At the r2SCAN on r2SCAN+rVV10 geometries level, an In atom (bonded to 3 C, and to O of the surface) of intact adsorbed InMe3 on clean (101) face of TiO2 in the anatase structure (at a coverage of 0.86/nm²) shows a net Bader charge of the indium atom in the ground state of 1.29 e, a Bader charge of In with the core hole (hole charge included) of 1.67 e and a Bader electrons gained by the adsorbate upon core-hole creation (overestimates the charge transfer) of 0.16.
According to r2SCAN meta-GGA, vacancy-mediated migration of indium in titanium(III) nitride (Fm-3m) (substituting for N, as a complex with a vacant N site) has a QTAIM (Bader) net atomic charge of In at the saddle point of -0.60 e, a μ(In) at the transition state of 0 μB, a relaxation volume ΔV_rel at the transition state of 25.4 Å3, a shortest In–N separation in the transition-state geometry of 2.33 Å and a shortest In–Ti separation in the transition-state geometry of 2.35 Å.